Task: estimate the r2SCAN+rVV10 result for a full inhibitor layer of (dimethylamino)dimethyl(3,3,3-trifluoropropyl)silane (bound by SiMe2(C2H4CF3)(NMe2) + H* → SiC5H10F3* + C2H7N) on amorphous HfO2 film surface with an areal OH density of 6.7/nm² (in-plane cell area 1.19 nm², areal density of 1.7 molecules/nm²) (remark: one patch of a glass that a learned potential made).
Answer: average silicon–oxygen distance for the bonds that attach the adsorbate to the surface 1.64 Å, mean Bader charge of the largest adsorbed fragment of a molecule 0.80 e and dipole moment change per cell with respect to the uninhibited surface (positive end outward = positive) -0.01 e Å

Q: What does transition-state theory on ωB97M-V//r2SCAN+rVV10 give for H2 adsorbed on hydroxylated monoclinic ZrO2(-111), with 4.5 bridging OH per nm², carrying the product of O-H* + MoCp2H2 → O-MoH2(C5H5)* + CpH (surface cell area 1.33 nm², p = 10 Pa) (remark: not checked against measurements)?
A: The log10 of the equilibrium site occupancy (fraction of sites) by the intact molecule at 250 °C, neglecting reactions is -7.6.